DFT results

r2SCAN run on HfTe, (11-20) film, about 7 Å thick finished: CBM depth below vacuum = 3.55 eV
HSE06 run on rhombohedral CsLiTlBi(11-20) slab [R3m], slab thickness = 7.3 Å finished: CBM depth below vacuum = 2.50 eV
SOGGA run on triclinic NaSO4(001) slab [P-1], slab thickness = 5.8 Å finished: CBM depth below vacuum = 2.54 eV
HLE16 run on monoclinic K3BAs2(110) slab [C2/c], slab thickness = 19.0 Å finished: CBM depth below vacuum = 1.52 eV